Formula; Space group; Theory; Remark; Energy of mixing ΔE_mix (reference states: Cs2CaH4 and Rb2CaH4, both in space group I4/mmm) [meV per atom]
CsRb3Ca2H8; Amm2; revM06; doubtful: it includes the strain energy of another functional's geometry; 3.885
CaRbCsH4; Cmcm; WC; doubtful: it includes the strain energy of another functional's geometry; 2.564